Ti3C2Sb in P6_3/mmc, #194 | PBEsol | bulk modulus 174 GPa
LiFeP in P4/nmm, #129 | PBEsol | bulk modulus 83 GPa
Ba2Nb2O7 in C2/m, #12 | r2SCAN | bulk modulus 51 GPa
InGaN2 in Pna2_1, #33 | r²SCAN+rVV10 | bulk modulus 170 GPa
Cd2Sn2AsP3 in C2 | r²SCAN+rVV10 | bulk modulus 65 GPa
Li4Zr3O8 in P2/c, #13 | r²SCAN+rVV10 | bulk modulus 120 GPa
HfNbN in P4/nmm, #129 | r2SCAN | bulk modulus 220 GPa
MoCd11As24 in P2, #3 | r²SCAN+rVV10 | bulk modulus 48 GPa